Computed values

r2SCAN+rVV10 gives a short-circuited Zr(0001)/Hf0.5Zr0.5O2(001)/Zr(0001) capacitor with a polar Pca2_1 film (8 cation planes thick, ordered alloy, hcp Zr strained to fit the film, abrupt single-domain model, polarization counted from cubic fluorite, polarized from bottom to top, with one O moved from the film's outermost layer into the electrode at the top interface, one per 79 Å², neutral cell, planes counted from the interface that the polarization points away from) (remark: not checked against measurements; the electrode is strained by up to 6.6%; an electrode reconstructed) a defect-induced band shift relative to the Fermi level in cation plane 1 of -0.02 eV, a defect-induced band shift relative to the Fermi level in cation plane 2 of -0.06 eV, a defect-induced band shift relative to the Fermi level in cation plane 3 of -0.09 eV, a defect-induced band shift relative to the Fermi level in cation plane 4 of -0.12 eV, a defect-induced band shift relative to the Fermi level in cation plane 5 of -0.14 eV and a defect-induced band shift relative to the Fermi level in cation plane 6 of -0.18 eV.